DFT results

1. Si(100)-(2×1):H with one H per dimer atom, etch step (*Si)2(*SiH)Si• + C2F6(g) → (*Si)2(*SiH)SiF + CF3(CF2)(g) (the dangling bond taking F from C2F6), periodic slab with a lateral area of 1.18 nm²: HSE06-D3(BJ)//r2SCAN+rVV10 (remark: its k-points omit Γ, so the gap may be too wide) lowest unoccupied level of the slab (after the step, with any gaseous product gone, relative to vacuum) -3.61 eV